Q: What does PBE0-D3(BJ)//ωB97X-D3(BJ) give for gaseous ReF4⁺ (triplet, cation of: rhenium tetrafluoride) (remark: the singlet is spin-contaminated, so the true gap is probably about twice this)?
A: The E(singlet) − E(triplet) is 0.34 eV.